| Crystal | System | Functional | Remark | Result |
|---|---|---|---|---|
| arsenic dangling bond backed by two Ga atoms and one As atom, near an Al2O3/GaAs(001) (As-terminated) interface | 1.6 Å into the GaAs from interface 2, the lower As-terminated (001) face of GaAs against Al2O3, total charge 0, reaction: As-H + H′2 → As-H′ + HH′ | RPBE | one path at one site in one model; an end point may not be fully relaxed; more than one step, with one saddle converged; not checked against measurements | ETS − [E(neutral passivated site) + E(H2, gas)] 1.23 eV |
| dangling bond on an O atom bonded to two Al, near the interface between amorphous Al2O3 and 1L MoS2 | 1.6 Å into the amorphous Al2O3 from interface 1, total charge 0, reaction: O-H + H′2 → O-H′ + HH′ | HISS | one path at one site in one model; an end point may not be fully relaxed; not checked against measurements | ETS − [E(neutral passivated site) + E(H2, gas)] 1.69 eV; E_final − [E(isolated neutral passivated site) + E(H2, gas)] 0.02 eV |